Tl2TiF6 in #164; HSE03; calculated energy band gap 4.56 eV
Li2AgSn2 in I41/amd, (001) surface, 9.9 Å film; PBE (remark: doubtful: it includes the strain energy of another functional's geometry); surface energy γ 1.02 J/m²
NbW2SiGe5 in #8, (0 1 0) facet, film thickness 9.3 Å; PBE; N(E) within ~0.2 eV of E_F 0.684 states/eV per atom
Al5As3Sb2 in #5; WC; calculated energy band gap 1.21 eV
BN (boron nitride), S substitutional on N in a sheet, 1 out of 16; LDA; calculated largest energy gap near the Fermi level 2.992 eV; calculated occupied-unoccupied gap 0.201 eV
Ni3Sn4 in #12, (0 0 1) facet, film thickness 10.0 Å; PET-OMat-S (machine-learned potential); surface energy γ 0.84 J/m²
Zn2SeTe in #31, (1 0 0) facet, film thickness 6.2 Å; PBE; electron affinity (EA) 3.28 eV
CdMnTe2 in #164; MACE-MPA-0 (machine-learned potential) (remark: not the ground state); Voigt–Reuss–Hill shear modulus 11.97 GPa; polycrystalline Young's modulus (Hill) 33.18 GPa; C11 64.35 GPa; C12 40.70 GPa; C13 38.48 GPa; C33 70.22 GPa
body-centered tetragonal indium metal, (0 0 1) facet, film thickness 6.8 Å; r²SCAN; mean NN distance 3.289 angstrom; film thickness (nucleus to nucleus) 4.472 angstrom
ScTiH4 in #166, Zr substitutional on Ti, 1 out of 4; PBEsol; cell parameter a 3.246 angstrom; cell length c 15.89 angstrom; average distance from the dopant site to its 8 nearest neighbors 2.032 angstrom; relative change in mean atomic volume 3.390 %
InAl3O6 in #146; vdW-DF-C09; calculated largest energy gap near the Fermi level 3.448 eV; calculated occupied-unoccupied gap 3.448 eV
CoNi2Si6 in #71; r²SCAN; N(E) within ~0.2 eV of E_F 0.121 states/eV per atom